Computed values

Calculations on C1 Cu1 N1 Se1 in No. 160 with DFT (PBEsol) yield a harmonic mean of the directional hole effective masses of 0.472 m_e, a VRH shear modulus G of 14.92 GPa, a Hill-averaged Young's modulus of 40.55 GPa, a second-order elastic constant C$_{11}$ of 53.43 GPa and a second-order elastic constant C$_{12}$ of 30.97 GPa.

With BLYP+D3(BJ), we obtain for Ag3 P1 S4 in No. 121 (remark: doubtful) a harmonic mean of the directional hole effective masses of 0.771 m_e.

With DFT-LDA, we obtain for ordered AlSe$_{0.5}$S$_{0.5}$ in No. 160 a harmonic mean of the directional hole effective masses of 0.461 m_e.

Calculations on ScInO3 in R32 with optB86b-vdW (remark: doubtful) yield a harmonic mean of the directional hole effective masses of 1.391 m_e.

Calculations on Br2 Cu1 Na1 in No. 166 with r2SCAN+rVV10 (remark: doubtful) yield a harmonic mean of the directional hole effective masses of 1.705 m_e.

Calculations on Bi2 Ge1 Sb2 Te7 in No. 156 with r2SCAN meta-GGA yield a harmonic mean of the directional hole effective masses of 0.056 m_e.

With GLLB-SC, we obtain for Sn3S5Se in P3m1 a harmonic mean of the directional hole effective masses of 0.599 m_e.

With GLLB-SC, we obtain for Ga1 P1 Se4 in No. 82 a harmonic mean of the directional hole effective masses of 0.810 m_e.

With DFT-LDA, we obtain for Cl1 O8 Pb2 Se2 V1 in No. 4 (pressure: 2 GPa) a harmonic mean of the directional hole effective masses of 2.552 m_e.

Calculations on theta-Al$_2$O$_3$ (-3% biaxial strain in (001), no Poisson relaxation) with PBE+D3 yield a harmonic mean of the directional hole effective masses of 3.820 m_e.

With DFT (PBE), we obtain for Al4 Ga1 N6 Y1 in No. 8 ((100) in-plane biaxial strain of +3%) a harmonic mean of the directional hole effective masses of 1.406 m_e.

Calculations on YScAl2N4 in Fmmm with DFT (PBEsol) yield a harmonic mean of the directional hole effective masses of 0.438 m_e and an energy difference ΔE with respect to the Pmm2 arrangement having 46% dissimilar-atom pairs of 30.52 meV per atom.

Calculations on Al1 Bi1 O6 Sc2 in No. 146 with DFT (PBE) yield a harmonic mean of the directional hole effective masses of 3.586 m_e.

With DFT-LDA, we obtain for WMoO6 in Amm2 (+3% uniaxial strain along [010]) (remark: doubtful) a harmonic mean of the directional hole effective masses of 1.570 m_e.

Calculations on Ag2 O6 Sb1 Ta1 in No. 148 (shear strain of +3.6% between the [1-100] and [0001] directions) with DFT (PBEsol) (remark: doubtful) yield a harmonic mean of the directional hole effective masses of 3.777 m_e.

Calculations on Li1 O6 Sb1 Zn3 in No. 167 with DFT (PBE) yield a harmonic mean of the directional hole effective masses of 1.967 m_e.

With DFT (PBE), we obtain for O3 W1 in No. 63 (remark: doubtful) a harmonic mean of the directional hole effective masses of 1.648 m_e.

Calculations on Ca1 Ge1 Li2 O4 in No. 121 ((001) in-plane biaxial strain of -1.5%) with r2SCAN+rVV10 yield a harmonic mean of the directional hole effective masses of 2.721 m_e, a ΔE vs. the undeformed cell of 3.073 meV per atom and an average of the two in-plane principal stresses (tension taken as positive) of -3.035 GPa.

With AM05, we obtain for ordered Sn$_{0.5}$Si$_{0.5}$O$_2$ in No. 4 (uniaxial strain ∥ [100]: +3.6%, transverse dimensions constant) a harmonic mean of the directional hole effective masses of 4.600 m_e.

Calculations on BaSrHf2O6 in Pmm2 (+1% biaxial strain in the (100) plane) with DFT (PBE) (remark: doubtful) yield a harmonic mean of the directional hole effective masses of 1.295 m_e.

With PBE+D3(BJ), we obtain for F4 Te1 in No. 19 a harmonic mean of the directional hole effective masses of 0.692 m_e.

With DFT (PBEsol), we obtain for F12 Ga1 Rb4 V1 in No. 164 (remark: doubtful) a harmonic mean of the directional hole effective masses of 6.411 m_e.

With DFT (PBE), we obtain for InAl3O6 in Cm a harmonic mean of the directional hole effective masses of 5.545 m_e.

Calculations on MgCdZn4O6 in P3m1 with DFT (PBEsol) yield a harmonic mean of the directional hole effective masses of 0.614 m_e.